First-principles data

Compound, Symmetry, Theory, Lowest zone-center optical phonon frequency (negative if imaginary) [1/cm]
Nb2Hf2CN2, #44, PET-OMAD-S (machine-learned potential), 129.2
MnAu2Sn6, Immm, DFT-PBEsol, 46.67